Simulation summary

Q: What does transition-state theory on ωB97M-V//r2SCAN+rVV10 give for the reaction O-H* + HfCl4 → O-HfCl3* + HCl at a full inhibitor layer of butanethiol (bound by BuSH + OH* → C4H9S* + H2O; 3.0 per nm²), less one molecule per cell, on hydroxylated monoclinic ZrO2(-111) with 4.5 bridging OH nm⁻² (lateral cell area 1.33 nm², under 10 Pa of gas) (remark: not checked against measurements; from a constrained structure, not a true saddle; the products lie above the transition state; with estimated vibrations)?
A: The Arrhenius activation energy of the surface reaction starting from the adsorbed state at 250 °C is 0.94 eV, the log10 of the first-order rate constant for reaction of the adsorbed species, in s⁻¹, at 250 °C is 4.1 and the base-10 logarithm of the reactive sticking coefficient, 250 °C is 0.0.

Task: estimate the DFT-PBEsol result for interstitial Be in diamond-cubic Ge (Fd-3m) (in the lowest form on its migration path) (remark: the same calculation in r2SCAN missed its lab check).
Answer: algebraically smallest eigenvalue of Pij, the elastic dipole tensor, in the +2 charge state with EF at the valence-band edge (positive if the crystal expands) 4.4 eV, second-largest principal value of the elastic dipole tensor Pij at q = +2 with the Fermi level at the valence band edge (positive sign for expansion) 4.4 eV and largest elastic dipole eigenvalue at charge +2, Fermi energy at the valence-band maximum (positive if the lattice expands) 7.4 eV

Q: What does DD-r2SCAN + one-dimensional multiphonon theory with HSE06 coupling give for a pair made of a C atom occupying a Si lattice site and a Si monovacancy in zinc blende SiGe (alloy with ordered site occupancy, spin-only moment 1 μ_B at charge state -1, 0 μ_B at charge state -2) (remark: the spin is unsure; the same atoms are lower as another defect; a lower electronic state was found; from an extrapolated curve; such values missed their lab check badly, and real capture can be far faster)?
A: The direct non-radiative multiphonon capture cross-section for electrons at 300 K, defect initially in charge state -1 is 9.6e-17 cm².

Q: What does PBE0-D3(BJ) give for the gas-phase reaction SnCl2(NMe3) → SnCl2 + NMe3 (remark: not checked against measurements)?
A: The reaction enthalpy for bond cleavage at 298 K is 109.3 kJ mol⁻¹ and the ΔS(298 K, 1 bar) for the reaction is 163 J/(mol K).

Q: What does ωB97M-V//PBE0-D3(BJ) give for the gas-phase reaction MoCl4(PMe3)2 → MoCl4(PMe3) + PMe3 (remark: this method missed its lab check)?
A: The reaction enthalpy for bond cleavage at 298 K is 128.7 kJ mol⁻¹, the ΔrG (298 K, 1 bar) is 82 kJ mol⁻¹, the ΔrG (500 K, 1 bar) is 48 kJ mol⁻¹ and the ΔrG (700 K, 1 bar) is 16 kJ mol⁻¹.

Task: estimate the r2SCAN+rVV10//rev-vdW-DF2 result for NH2* on CH2CHCHCH2-precovered Ru(0001), 2.0 CH2CHCHCH2 nm⁻² (1.02 nm² surface supercell) (remark: the same calculation in rev-vdW-DF2 missed its lab check on clean surfaces).
Answer: formation energy relative to NH3(g) and H2(g) -0.65 eV and adsorption energy penalty vs. the clean surface (positive = weaker binding) 0.17 eV

Task: estimate the LAK on r2SCAN geometries result for an O atom (bonded to 2 In and 2 Zn; 3.91 Å from the defect) at interstitial H (charge +1; as a hydroxyl; nearest metals In at 2.4 Å, In at 2.7 Å, Zn at 2.8 Å, Ga at 2.8 Å and In at 2.9 Å) in amorphous InGaZnO4 (remark: such values missed their lab check; a learned potential made the glass).
Answer: ¹⁷O NMR quadrupolar coupling parameter C_Q 1.37 MHz

Q: What does r2SCAN molecular dynamics give for the recoil ejection of C from the surface of pristine (100) facet of TiC (9.722 eV primary knock-on atom C in the topmost position, 5 C–Ti bonds to the slab, directed along the normal toward vacuum, 0.75 nm² cell, 0 K, one simulation)?
A: The out-of-plane kinetic energy of the carbon atom at 4.38 fs is 8.79 eV, the out-of-plane kinetic energy of the carbon atom at 9.17 fs is 6.58 eV, the out-of-plane kinetic energy of the carbon atom at 13.88 fs is 4.57 eV, the out-of-plane kinetic energy of the carbon atom at 20.71 fs is 3.14 eV, the out-of-plane kinetic energy of the carbon atom at 28.97 fs is 2.10 eV and the out-of-plane kinetic energy of the carbon atom at 37.34 fs is 1.44 eV.

Task: estimate the ωB97M-V//ωB97X-D3(BJ) result for gaseous GeCl(NH2)3 (name: triaminochlorogermane).
Answer: N 2p AO contribution to the ionized MO (vertical ionization) 80 %, Cl 3p AO contribution to the ionized MO (vertical ionization) 16 % and r_rms (ionized orbital, vertical ionization) 2.1 angstrom

Q: What does r2SCAN with spin–orbit coupling give for rhombohedral Ni2LaSi (R-3m, No. 166) (geometry optimized at the r²SCAN level)?
A: The ρ₀λ product along a (constant mean free path approximation) is 9.27 ×10⁻¹⁶ Ω m², the ρλ along the c axis at constant λ is 26.1 ×10⁻¹⁶ Ω m² and the ρλ product (constant mean free path, from the direction-averaged conductivity) is 11.8 ×10⁻¹⁶ Ω m².

Q: What does ωB97M-V/SMD//B3LYP-D4 give for the second transition state in the aqueous cleavage of the Si-Si bond of Si(OH)3-SiH3 (a cluster model of silicon) by F⁻ (3 further explicit waters, etchant at 1 mol/L, associative path; at this point: Si-Si breaks)?
A: The Si-Si Wiberg bond order (bond to the leaving group) is 0.29, the intrinsic atomic orbital (IAO) charge on the Si center is 1.88 e and the IAO atomic charge on the departing Si atom is -0.23 e.

Task: estimate the PBE0-D3(BJ) result for gaseous Ti(MeCp)F3.
Answer: molecular dipole moment 3.89 D, HOMO level -7.67 eV, calculated HOMO-LUMO separation 5.76 eV, ZPE 314.0 kJ mol⁻¹, standard absolute molar entropy, 298 K 424 J/(mol K) and strongest IR band position (harmonic) 723 1/cm

Task: estimate the scalar-relativistic PBE0 result for an isolated neutral Co–Te atom pair (lowest-energy state found, with respect to the isolated atoms) (remark: not checked against measurements).
Answer: interatomic potential at 1.3 Å 40.01 eV, interatomic potential at 1.4 Å 25.22 eV, interatomic potential at 1.5 Å 15.02 eV, interatomic potential at 1.6 Å 8.377 eV, interatomic potential at 1.8 Å 1.251 eV and interatomic potential at 2 Å -1.577 eV

Q: What does rev-vdW-DF2 give for SiH2SiH2 adsorbed on Mo(111) (remark: this method missed its lab check)?
A: The formation energy relative to SiH4(g) and H2(g) is -3.17 eV.

Q: What does PBE0-D3(BJ)//ωB97X-D3(BJ) give for the gas-phase dissociation CH2OMe → CH3OCH + H (parent molecule: methoxymethyl radical) (remark: not checked against measurements)?
A: The BDE(0 K) is 3.60 eV.

Q: What does DFT-r2SCAN give for an O atom (bonded to 1 Ga and 2 Zn at 1.84 to 1.93 Å) (the lower in coupling of 2 such) in In-Ga-Zn oxide (amorphous, 1:1:2 metal atomic ratio) (defect-free quenched configuration #5) (remark: such values missed their lab check; a learned potential made the glass)?
A: The ¹⁷O NMR quadrupolar coupling parameter C_Q is 4.26 MHz and the ηQ is 0.59.